First-principles data

| formula | space group | case | functional | result |
|---|---|---|---|---|
| Y3InN | Pm-3m | constrained to the Sc3InN lattice | LDA (VWN) | density of states within about 0.2 eV of the Fermi level 0.281 states/eV per atom |
| Al7N2P5 | R3m | - | SevenNet-l3i5 (machine-learned potential) | lowest optical phonon at the zone centre (negative if imaginary) 58.21 cm⁻¹ |